Computed values

* FeCoGa (I4mm), (1 0 0) surface plane, 4.3 Å film: BEEF-vdW (remark: doubtful: it includes the strain energy of another functional's geometry) specific surface energy 2.0 J m⁻²
* Ir3Rh (Pm-3m), (111) surface, 4.4 Å film: r2SCAN meta-GGA specific surface energy 2.4 J m⁻²
* 2H-SnS₂, ultrathin sheet, 1 layer: rev-vdW-DF2 energy of cleavage 0.3 J m⁻²
* FrKAg₂Te₂ (P3̄m1), substitutional chlorine impurity at the tellurium site (ClTe), 1 in 8: r2SCAN meta-GGA substitution energy 0.5 eV
* Sc₃BC₃ (P4/mmm): HSE06 hybrid DFT electronic DOS in a window of about ±0.2 eV centered on the Fermi energy 0.172 states/eV per atom
* Y₆Al₂C, slab model of the (111) surface, about 11 Å thick (on the ordered crystal's own axes): HSE06 hybrid DFT calculated E_gap 0.0 eV
* BaIrIn2 (R3m), Sn substituting for In (site 2 of 2), 1 in 16: DFT-LDA (remark: doubtful: it includes the strain energy of another functional's geometry) substitution energy -0.4 eV
* TiSn4S2Se8 (P3m1), neutral Se-on-S antisite (site 1 of 2), 60-atom cell, from the pure elements: DFT-LDA (remark: doubtful: it includes the strain energy of another functional's geometry) defect formation enthalpy ΔHf 0.2 eV